{"compound": "Mn3PrC2", "space_group": "P6/mmm, No. 191", "method": "PET-OMat-S (machine-learned potential)", "enthalpy of formation [eV/atom]": -0.03}
{"compound": "SnTiS2Se2", "system": "ultrathin sheet", "method": "DFT-LDA", "enthalpy of formation [eV/atom]": -0.74}
{"compound": "NiCoVSi6", "space_group": "I4mm, No. 107", "method": "DFT (PBE)", "enthalpy of formation [eV/atom]": -0.32}
{"compound": "Ga4Te", "space_group": "P-42_1c, No. 114", "method": "DFT (PBEsol)", "enthalpy of formation [eV/atom]": 0.04}